SiO₂/Si₃N₄ stack, N atom (bonded to 3 Si at 1.67 to 1.75 Å; bonded to the added Si; 6.4 Å into the amorphous Si3N4 from the other interface) at interstitial Si (charge +2; 6.8 Å into the amorphous Si3N4 from the interface) in a stack
functional: PBEsol ΔSCF on HSE06 geometries
remark: atoms' shifts narrowly missed their lab check; one small model of the interface; includes a wider rearrangement of the stack; a bond of the stack has broken
ΔE_B^final(N 1s), screening term only, vs. the same atom without the defect: -0.35 eV